Calculated properties

Hf4ZrC4 (I4/m) | DFT-r2SCAN | G 153 GPa | elastic modulus 366 GPa
CaSn3 (Pm-3m) | DFT-r2SCAN | G 26 GPa | elastic modulus 67 GPa